Computed values

the learned potential PET-MAD (on structures that it relaxed and DFT didn't) predicts that orthorhombic SrZn<sub>2</sub>Si<sub>2</sub>O<sub>7</sub> [Cmcm, orthorhombic] (ion: H, by: interstitial) has a migration barrier for interstitial H, by a learned potential of 0.31 eV. the learned potential PET-MAD (on structures that it relaxed and DFT didn't) gives cubic potassium tantalate [Pm-3m, cubic] (ion: H, by: interstitial) a migration barrier for interstitial H, by a learned potential of 0.48 eV and a migration barrier for interstitial H in all three directions, by a learned potential of 0.48 eV.